| Crystal | Symmetry | Case | Method | Result |
|---|---|---|---|---|
| MnCu2Zn | P4/mmm, #123 | (001) plane strained biaxially by -1.5% | DFT (r2SCAN) | density of states within about 0.4 eV of the Fermi level 0.473 states/eV per atom; largest spin moment on one atom 3.698 μB |
| Ti2Fe2Rh2GaAl | P-4m2, #115 | under +6.75% shear between [100] and [001] | DFT-LDA | calculated band gap 0.00 eV |
| CaNiGa6 | P4/mmm, #123 | - | DFT (PBEsol) | elastic constant C33 129.9 GPa; elastic constant C44 34.83 GPa; Poisson's ratio (Hill average) 0.300; longitudinal speed of sound in a polycrystal 4.516 km/s; transverse speed of sound in a polycrystal 2.416 km/s; elastic Debye temperature 310.0 K |
| Hf3Mo4N7 | C2/m, #12 | - | MACE-MPA-0 (machine-learned potential) | volume 11.2 Å³/atom |
| P3Te2S2 | C2/m | - | DFT (PBEsol) | volume 22.2 Å³/atom |
| SrPtSn | P2_13, #198 | - | AM05 | energy of formation -0.74 eV/atom |
| ZrNb2Mn3 | I4/mmm, #139 | - | MACE-MPA-0 (machine-learned potential) | elastic constant C44 55.74 GPa; Poisson's ratio (Hill average) 0.330; longitudinal speed of sound in a polycrystal 5.931 km/s; transverse speed of sound in a polycrystal 2.989 km/s; elastic Debye temperature 404.2 K |
| RaAgSCl | P4/nmm, #129 | - | PET-MAD-S 1.6 (machine-learned potential) | elastic constant C44 1.64 GPa; Poisson's ratio (Hill average) 0.443; longitudinal speed of sound in a polycrystal 2.816 km/s; transverse speed of sound in a polycrystal 0.902 km/s; elastic Debye temperature 101.6 K |
| Ag2HgSiS4 | Pmn2_1, #31 | (001) plane strained biaxially by -4.5% | GW (G₀W₀@PBEsol) | calculated band gap 1.28 eV |
| C20H16Br2 | P-1, #2 | (001) plane strained biaxially by -0.8% | r²SCAN+D3(BJ) | energy relative to the unstrained cell 0.106 meV/atom; mean in-plane stress, positive in tension -0.191 GPa |
| Na2Cr2O7 (sodium bichromate) | C2/m, #12 | - | DFT (PBEsol) | calculated band gap 2.37 eV |
| V5W2 | R-3m | - | DFT (r2SCAN) | density 10.56 g/cm³; mean distance to the nearest neighbour 2.555 Å; lattice constant a 4.320 Å; lattice constant c 18.16 Å; mean distance from the V site to its first shell of neighbours 2.754 Å |